At the rev-vdW-DF2 level, Pd₃Cd (Pm3̄m, #221) shows a near-Fermi-level density of states (DOS, window half-width ≈ 0.2 eV) of 0.993 states/eV per atom. At the DFT (r2SCAN) level, BaAuInGe2 (I-4m2) shows a near-Fermi-level density of states (DOS, window half-width ≈ 0.2 eV) of 0.232 states/eV per atom, a Drude plasma energy ħω_p averaged over directions of 3.567 eV, an in-plane Drude plasma frequency of 3.751 eV, a bare c-axis plasma frequency ω_p,c of 3.167 eV, a mean ρ_0 × λ over crystal directions of 32.11 10⁻¹⁶ Ω m² and a ρλ figure of merit for basal-plane transport of 29.43 10⁻¹⁶ Ω m². At the WC level, Sc₂GeSe (P6₃/mmc, #194) shows a near-Fermi-level density of states (DOS, window half-width ≈ 0.2 eV) of 0.251 states/eV per atom. According to r2SCAN-L, Nb₅Mo (P4/mmm, #123) has a near-Fermi-level density of states (DOS, window half-width ≈ 0.2 eV) of 1.224 states/eV per atom. According to HISS, ZrRuCuZn (Pmmm) has a near-Fermi-level density of states (DOS, window half-width ≈ 0.2 eV) of 0.521 states/eV per atom and a mean magnitude of the group velocity on the Fermi surface of 4.504 10⁵ m/s. At the PBEsol+D3 level, Tl₂O₂ClI (Pmm2, #25) (ε_biax = +1.2% in the (001) plane) shows a near-Fermi-level density of states (DOS, window half-width ≈ 0.2 eV) of 0.131 states/eV per atom. At the DFT (LDA) level, In₂GaAsBi₂ (Imm2, #44) shows a near-Fermi-level density of states (DOS, window half-width ≈ 0.2 eV) of 0.118 states/eV per atom. At the r2SCAN+D3(BJ) level, Au₃SF₂ (Immm, #71) (+0.8% axial strain in the [100] direction) shows a near-Fermi-level density of states (DOS, window half-width ≈ 0.2 eV) of 0.220 states/eV per atom, a strain energy of 0.210 meV atom⁻¹ and a uniaxial tensile stress (negative in compression) of 0.520 GPa. According to DFT (LDA), W₂Nb (Cmcm, #63) (ε_biax = -1.2% in the (100) plane) has a near-Fermi-level density of states (DOS, window half-width ≈ 0.2 eV) of 0.402 states/eV per atom, a strain energy of 7.905 meV atom⁻¹ and a mean in-plane stress (negative in compression) of -6.560 GPa. According to optB88-vdW, MgZrZn (P4/nmm, #129) (ε_biax = +1.2% in the (001) plane) has a near-Fermi-level density of states (DOS, window half-width ≈ 0.2 eV) of 0.623 states/eV per atom. According to r2SCAN-L, MgY₂In (Fm3̄m, #225) (keeping the MgSc₂In lattice) has a near-Fermi-level density of states (DOS, window half-width ≈ 0.2 eV) of 0.610 states/eV per atom and a mean magnitude of the group velocity on the Fermi surface of 2.861 10⁵ m/s. According to DFT (PBEsol), Ba₂Zn (I4/mcm, #140) has a near-Fermi-level density of states (DOS, window half-width ≈ 0.2 eV) of 1.121 states/eV per atom, an arithmetic mean of the Voigt and Reuss shear moduli of 7.25 GPa, an E_Hill of 18.93 GPa, a C11 of 30.78 GPa, a C12 of 10.84 GPa and a C13 of 8.26 GPa. According to DFT (r2SCAN), MgNiCuZn (F4̄3m, #216) (at 10 GPa) has a near-Fermi-level density of states (DOS, window half-width ≈ 0.2 eV) of 0.378 states/eV per atom and a mean magnitude of the group velocity on the Fermi surface of 8.415 10⁵ m/s. At the hybrid DFT (HSE06) level, W₂N (Pnnm, #58) shows a near-Fermi-level density of states (DOS, window half-width ≈ 0.2 eV) of 0.437 states/eV per atom. At the DFT (r2SCAN) level, Au2CrO2 (P-3m1) (on the lattice of Ag2CrO2) (remark: doubtful) shows a near-Fermi-level density of states (DOS, window half-width ≈ 0.2 eV) of 0.351 states/eV per atom. According to WC, ordered W₀.₅Mo₀.₅Si₂ (P4/mmm, #123) has a near-Fermi-level density of states (DOS, window half-width ≈ 0.2 eV) of 0.087 states/eV per atom. At the DFT (r2SCAN) level, Y₃PdAg₂ (P4/mmm, #123) (at 1 GPa) shows a near-Fermi-level density of states (DOS, window half-width ≈ 0.2 eV) of 0.668 states/eV per atom. At the HISS level, LuCoIrGe₂ (I4̄m2, #119) shows a near-Fermi-level density of states (DOS, window half-width ≈ 0.2 eV) of 0.198 states/eV per atom. According to DFT (PBEsol), Mo₃Ag (Pm3̄n, #223) has a near-Fermi-level density of states (DOS, window half-width ≈ 0.2 eV) of 0.722 states/eV per atom. At the DFT (PBEsol) level, SrSi₂ (P4/nmm, #129) shows a near-Fermi-level density of states (DOS, window half-width ≈ 0.2 eV) of 0.602 states/eV per atom, a Drude plasma energy ħω_p averaged over directions of 5.130 eV, an in-plane Drude plasma frequency of 5.886 eV, a bare c-axis plasma frequency ω_p,c of 3.109 eV, a mean ρ_0 × λ over crystal directions of 12.78 10⁻¹⁶ Ω m² and a ρλ figure of merit for basal-plane transport of 10.65 10⁻¹⁶ Ω m². At the LDA+SOC level, Ta2TiMo3 (P4/mmm) shows a near-Fermi-level density of states (DOS, window half-width ≈ 0.2 eV) of 1.099 states/eV per atom. At the r2SCAN+SOC level, Ti₂NbSi₂ (P4/mbm, #127) (-1.5% axial strain in the [110] direction) shows a near-Fermi-level density of states (DOS, window half-width ≈ 0.2 eV) of 0.447 states/eV per atom, a strain energy of 3.059 meV atom⁻¹ and a uniaxial tensile stress (negative in compression) of -4.326 GPa. According to DFT (r2SCAN), HfZrN2 (I41/amd) has a near-Fermi-level density of states (DOS, window half-width ≈ 0.2 eV) of 0.296 states/eV per atom. According to WC, IrB (P6₃/mmc, #194) has a near-Fermi-level density of states (DOS, window half-width ≈ 0.2 eV) of 0.149 states/eV per atom.